Formula, Symmetry, Case, Functional, Cell volume per atom [Å3/atom]
Ni9Sn2Sb, I4/mmm, +3% [100] uniaxial strain, SevenNet-l3i5 (machine-learned potential), 13.0
Mg2ZrTiO6, P4/mmm, 5 GPa, PBE, 12.2